With PET-OMat-S (machine-learned potential), we obtain for TaPt (space group P4/nmm) an elastic constant C44 of 113.5 GPa and a Poisson's ratio (Hill average) of 0.339. Calculations on Cd3S2Sb3Sc3Se (space group Cm) with r2SCAN meta-GGA yield a computed band gap of 0.86 eV. Calculations on NbTi2AlB (space group P4/mmm) with HSE06 hybrid DFT yield a bulk modulus of 158 GPa. Calculations on ordered Sn0.5Ge0.25Si0.25 (space group R3m) ((0001) in-plane biaxial strain of -1.5%) with r2SCAN meta-GGA yield a strain normal to the (0001) plane of 0.647 %.